DFT results

Compound; Space group; Case; Theory; Remark; Heat of formation [eV atom⁻¹]
HfTiCr4; Pmma; 2 + 2 superlattice; MS-B86bl; -; 0.02
WMoB2O8; P-4, no. 81; superlattice period 1 + 1; DFT-PBEsol; -; -1.96
PbSnTi6; Pm-3, no. 200; superlattice period 1 + 1; DFT (r2SCAN); -; -0.23
MnAsTe2; R-3m; 1 + 1 superlattice; TM; -; 0.11
Bi2HgZnSr2Na2; P-4m2, no. 115; superlattice period 2 + 2; DFT-PBEsol; -; -0.51
YNi2Ge2; P4/nmm; -; r2SCAN-L; doubtful: it includes the strain energy of another functional's geometry; -0.67
Ca4AgAuN2; Amm2; 1 + 1 superlattice; DFT (r2SCAN); -; -0.83
SnGaHf4; P4/mcc, no. 124; superlattice period 1 + 1; DFT-PBEsol; -; -0.39
AuCa2O3; C2/m, no. 12; -; DFT-PBEsol; -; -2.05
Nb4Te4SeS; P2/m, no. 10; superlattice period 2 + 2; DFT (r2SCAN); -; -0.73
platinum digermanide (PtGe2); Fm-3m, no. 225; -; PET-OMAD-S (machine-learned potential); -; -0.36
In2BrCl; P4/mmm; 1 + 1 superlattice; PET-OMat-S (machine-learned potential); -; -0.86